First-principles data

At the r2SCAN level, NbTiMoN3 (No. 38) ((001) in-plane biaxial strain of +1.6%, no out-of-plane cell relaxation) shows a density of states within about 0.2 eV of the Fermi level of 0.090 states/eV per atom, an energy relative to the unstrained cell of 12.95 meV/atom and a mean in-plane stress, positive in tension of 12.71 GPa.
At the TPSS level, TaSiC2 (P63mc) shows a density of states within about 0.2 eV of the Fermi level of 0.334 states/eV per atom.
According to WC, rock-salt GaTe (Fm-3m) (at 4 GPa) has a density of states within about 0.2 eV of the Fermi level of 0.357 states/eV per atom.
According to LDA, Cu2NF (No. 115) (uniaxial strain ε = +3.6% along [110]) has a density of states within about 0.2 eV of the Fermi level of 0.331 states/eV per atom and a mean Fermi velocity of 3.480 10⁵ m/s.
According to LDA, TiPtTe4 (No. 10) has a density of states within about 0.2 eV of the Fermi level of 0.621 states/eV per atom and a largest spin moment on one atom of 0.000 μB.
At the PBEsol level, GeSb2Se2Te2 (No. 166) shows a density of states within about 0.2 eV of the Fermi level of 0.434 states/eV per atom.
According to PBE, Sr2TaSnO6 (P4/mmm) (at 2.5 GPa) has a density of states within about 0.2 eV of the Fermi level of 0.199 states/eV per atom.
At the PBE+D2 level, CrFeBSb (No. 31) shows a density of states within about 0.2 eV of the Fermi level of 0.558 states/eV per atom, a spin polarisation near the Fermi level of 7.92 % and a largest spin moment on one atom of 1.954 μB.
At the PBE level, ZrTaCSi (No. 160) (6 GPa) shows a density of states within about 0.2 eV of the Fermi level of 0.626 states/eV per atom and a mean Fermi velocity of 4.167 10⁵ m/s.
According to LDA, iron monoselenide (No. 194) has a density of states within about 0.2 eV of the Fermi level of 1.192 states/eV per atom, a mean Fermi velocity of 2.504 10⁵ m/s, a spin polarisation near the Fermi level of -41.39 % and a largest spin moment on one atom of 1.760 μB.
According to r2SCAN, WRu (No. 166) has a density of states within about 0.2 eV of the Fermi level of 0.866 states/eV per atom and a mean Fermi velocity of 5.962 10⁵ m/s.
At the LDA level, AgTe3 (No. 229) (under uniaxial strain of +1.5% in the [111] direction, other dimensions fixed) (remark: doubtful) shows a density of states within about 0.2 eV of the Fermi level of 0.386 states/eV per atom and a mean Fermi velocity of 8.429 10⁵ m/s.